First-principles data

| compound | symmetry | system | functional | remark | result |
|---|---|---|---|---|---|
| La2RhAs2 | P63/mmc | (11-20) surface, 8.5 Å film | rev-vdW-DF2 | doubtful: it includes the strain energy of another functional's geometry | surface energy σ 1.27 J/m² |
| AlIr2NbCa | I-4m2 | Ge on the Al site (Ge_Al), substitution level 1/5 | DFT-PBEsol | - | substitution energy E_sub 0.42 eV |